First-principles data

Q: What does HISS give for P replacing Si in zirconium silicate [I41/amd, tetragonal] (μ_tot(q = -2) = 1 μB, μ_tot(q = -3) = 0 μB, q = -2 in a metastable atomic configuration) (remark: it has rearranged away from the named sites; one charge is never the lowest (negative U); such barriers missed their lab check, and real ones can be far lower)?
A: The classical capture barrier from the configuration-coordinate curves (electron capture at charge -2) is 0.00 eV, the Marcus capture barrier (electron capture at charge -2) is 0.00 eV and the Marcus capture barrier (hole capture at charge -3) is 2.40 eV.

Task: estimate the DFT-r2SCAN result for a missing O atom neighboring a missing Hf atom in m-hafnium oxide (O site, CN = 3 (Hf), d_avg = 2.08 Å, M = 1 μB (q = -1), 0 μB (q = -2)) (remark: one charge is never the lowest (negative U); such barriers missed their lab check, and real ones can be far lower).
Answer: classical capture barrier from the configuration-coordinate curves (electron capture at charge -1) 1.02 eV

Q: What does HISS give for Rh replacing Hf in HZO [Pc, monoclinic] (overall spin moment 2 μB when the defect charge is +1, 1 μB when it is 0) (remark: the host also self-traps holes; from an extrapolated curve; such barriers missed their lab check, and real ones can be far lower)?
A: The classical capture barrier from the configuration-coordinate curves (hole capture at charge 0) is 0.02 eV.

Q: What does DD-r2SCAN give for a H interstitial neighboring vanadium replacing Si in 4H-silicon carbide (k configuration on the Si sublattice, M(q = +1) = 1 μ_B, M(q = 0) = 2 μ_B) (remark: from an extrapolated curve; such barriers missed their lab check, and real ones can be far lower)?
A: The classical capture barrier from the configuration-coordinate curves (hole capture at charge 0) is 0.71 eV.

Q: What does HISS give for a missing Si atom neighboring P replacing Si in alpha-quartz silica (μ_tot(q = -2) = 1 μB, μ_tot(q = -3) = 0 μB, q = -2 in a metastable atomic configuration) (remark: one charge is never the lowest (negative U); an unsure charge correction; such barriers missed their lab check, and real ones can be far lower)?
A: The classical capture barrier from the configuration-coordinate curves (electron capture at charge -2) is 0.71 eV and the Marcus capture barrier (electron capture at charge -2) is 0.63 eV.

Task: estimate the DD-r2SCAN result for Mg replacing Ti in anatase (titanium dioxide) (overall spin moment 1 μB when the defect charge is -1, 0 μB when it is -2) (remark: one charge is never the lowest (negative U); the host also self-traps holes; from an extrapolated curve; such barriers missed their lab check, and real ones can be far lower).
Answer: classical capture barrier from the configuration-coordinate curves (hole capture at charge -2) 0.01 eV and Marcus capture barrier (hole capture at charge -2) 0.02 eV

Q: What does DD-r2SCAN give for a F interstitial neighboring Bi on a lattice site in diamond cubic silicon (overall spin moment 0 μB when the defect charge is +2, 1 μB when it is +1) (remark: one charge is never the lowest (negative U); the pair isn't bound at some charges; from an extrapolated curve; such barriers missed their lab check, and real ones can be far lower)?
A: The classical capture barrier from the configuration-coordinate curves (hole capture at charge +1) is 0.25 eV.